First-principles data

compound & space group & system & theory & remark & ΔE_sub [eV] \\
\hline
A15 CoV3 & - & W replacing vanadium, substitution level 1/24 & PBEsol & - & 0.44 \\
PtRh3Ca2 & R-3m, no. 166 & Mg replacing Ca, substitution level 1/8 & r2SCAN & - & 0.84 \\
Ti5Te4 & I4/m & Br substituting for Te, 1 in 12 & HSE06 & doubtful: it includes the strain energy of another functional's geometry & 0.66 \\
Ga4P2AsSb & P2221, no. 17 & Te replacing As, substitution level 1/4 & r²SCAN+D3(BJ) & doubtful & 1.23 \\